First-principles data

DFT-r2SCAN run on tetragonal Y₂Ru₅SnB₂ (space group P4/mbm, No. 127) finished: yttrium 4d occupation number per atom = 2.0, barycentre of the filled part of the Y 4d band referenced to the Fermi energy = -2.44 eV, ruthenium 4d occupation number per atom = 7.4, barycentre of the filled part of the Ru 4d band referenced to the Fermi energy = -2.11 eV, tin 5s occupation number per atom = 1.2, barycentre of the filled part of the Sn 5s band referenced to the Fermi energy = -8.20 eV
DFT-r2SCAN run on cubic Zr₃ZnN (space group Pm3̄m, No. 221) finished: Zr 4d contribution to N(EF) in states per eV per Zr atom = 0.70, Zn 3d contribution to N(EF) in states per eV per Zn atom = 0.011, N 2p contribution to N(EF) in states per eV per N atom = 0.035
DFT-r2SCAN run on tetragonal Li₃CrO₄Cl (space group P4/nmm, No. 129) finished: CBM effective mass = 4.20 m₀
DFT-r2SCAN run on rhombohedral ordered Ba₀.₅Sr₀.₅SeO₄ (space group R3̄, No. 148) finished: ab-plane hole mass = 5.5 m₀, hole effective mass along [001] = 4.5 m₀
r²SCAN+U run on Nb9WO25 (space group C2) finished: bulk modulus of elasticity = 162 GPa
DFT-r2SCAN run on monoclinic Ag₃Au₄Ga₂ (space group C2/m, No. 12) finished: Ag 4d contribution to N(EF) in states per eV per Ag atom = 0.052, Au 5d contribution to N(EF) in states per eV per Au atom = 0.080, Ga 4s contribution to N(EF) in states per eV per Ga atom = 0.11, Ga 4p contribution to N(EF) in states per eV per Ga atom = 0.42
DFT-r2SCAN run on AlTi2V2N3 (space group P63/mmc) finished: minimum V–N interatomic distance = 2.01 Å, minimum Ti–N interatomic distance = 2.08 Å, minimum Al–V interatomic distance = 2.77 Å
r²SCAN+U run on NiPt2O6 (space group P-31m) finished: Im ε_inter at ħω = 0.5 eV = 19, Im ε_inter at ħω = 0.75 eV = 19, Im ε_inter at ħω = 1 eV = 7.9, Im ε_inter at ħω = 1.25 eV = 1.6, Im ε_inter at ħω = 1.5 eV = 1.1, Im ε_inter at ħω = 2 eV = 2.6